| formula | symmetry | method | shear modulus μ [GPa] | Young modulus [GPa] | Poisson's ratio (μ) | density ρ [g/cm³] | bulk modulus (K) [GPa] | universal anisotropy index (5G_V/GR + KV/KR − 6) |
|---|---|---|---|---|---|---|---|---|
| Ni4Hf3As4 | I-42m, no. 121 | r2SCAN | 71.4 | 182 | 0.27 | 9.43 | 135 | 0.02 |